transition-state theory on HSE06-D3(BJ)//r²SCAN+rVV10 predicts that the reaction SiHCl3(g) → SiCl3* + H* (dissociative adsorption) at the two atoms of one dimer (bare Si and bare Si) on otherwise Cl-covered Si(001)-2×1 (2.36 nm² cell) (remark: r2SCAN+rVV10 missed its lab check on barriers) has a log10 of the rate constant (s⁻¹) for reaction from the adsorbed state at 800 °C of 9.0 and a log10 of the rate constant (s⁻¹) for reaction from the adsorbed state at 1000 °C of 9.5.